Simulation summary

GW (G₀W₀@PBEsol) run on trigonal Ba3HfSn2O9 (P-3m1, trigonal), substitutional Ge impurity at the Sn site, 1 of 6 replaced finished: computed largest E_g near the Fermi energy = 4.012 eV, computed HOMO-LUMO gap = 4.012 eV
HSE run on monoclinic Rb2CdSbH (P21/m, monoclinic), (010)-oriented surface, 7.1 Å slab finished: computed direct gap E_g,dir = 1.528 eV